HgInTeI (P3m1) by r²SCAN+rVV10 -> calculated direct band gap with SOC 1.01 eV
MgHfCl6 (P-31c) by r²SCAN+rVV10 -> calculated direct band gap with SOC 4.50 eV
GaSbF6 (C2/m) by r²SCAN -> calculated direct band gap with SOC 4.55 eV
SrCaCdBiAs (Cmc21) by r²SCAN+rVV10 -> calculated direct band gap with SOC 0.30 eV
AgBiO2 (P21/m) by r²SCAN+rVV10 -> calculated direct band gap with SOC 1.80 eV
Tl2AuAsS4 (P21/m) by r²SCAN+rVV10 -> calculated direct band gap with SOC 1.03 eV
Rb3MgHg2F9 (P-3m1) by r²SCAN -> calculated direct band gap with SOC 2.50 eV
BaSr(CN2)I2 (Cm) by r²SCAN+rVV10 -> calculated direct band gap with SOC 4.12 eV